Simulation summary

At the r2SCAN level, an O atom (neighbours Ga at 1.80 Å (which has 3 O), Zn at 1.90 Å (4 O), In at 2.12 Å (5 O); 2.81 Å from the defect) at an O vacancy holding one H (charge +1; as H on metal; the missing O was bonded to 2 Ga and 1 Zn; nearest metals Ga at 1.8 Å, Ga at 1.9 Å, Zn at 2.6 Å, Zn at 3.0 Å and Zn at 3.2 Å) in amorphous InGaZnO4 of low density (5.24 g/cm³) (remark: such values missed their lab check; a learned potential made the glass) shows an electric quadrupole coupling constant C_Q of the O-17 nucleus of -4.35 MHz and an EFG asymmetry parameter η of 0.65.